DFT results

We ran WC on tetragonal K3AuI2 (space group I4/mmm) and found that its CBM effective mass is 0.65 m0. When monoclinic MgCd2STe2 (space group Cm) is calculated with SCAN+rVV10, the CBM effective mass is 0.14 m0. When tetragonal MgGa2Te4 (space group I-4) is calculated with SOGGA (remark: doubtful), the CBM effective mass is 0.15 m0. When trigonal BaGaPO (space group P3m1) is calculated with mBEEF, the CBM effective mass is 0.16 m0. When orthorhombic Al4HfTiO10 (space group Amm2) is calculated with AK13 (remark: doubtful), the CBM effective mass is 4.48 m0. We ran r2SCAN on monoclinic Ga2Si2O7 (space group C2/m) and found that its CBM effective mass is 0.40 m0. When LiFeSn2O6 (space group R3) is calculated with r2SCAN+rVV10 (remark: not the ground state; doubtful), the CBM effective mass is 4.15 m0. When CaLa2ZrO6 (space group R-3) is calculated with r2SCAN (remark: doubtful), the CBM effective mass is 3.51 m0. We ran PBEsol on orthorhombic Ag3NbSe2Te2 (space group Cmm2) (remark: doubtful) and found that its CBM effective mass is 1.00 m0. When trigonal Zn3SeTe2 (space group P3m1) is calculated with r2SCAN, the CBM effective mass is 0.13 m0. When cubic BaCaTiSnO6 (space group F-43m) is calculated with mBEEF (remark: doubtful), the CBM effective mass is 3.63 m0. When monoclinic Sr2SnPbBr8 (space group C2/m) is calculated with LDA, the CBM effective mass is 0.61 m0.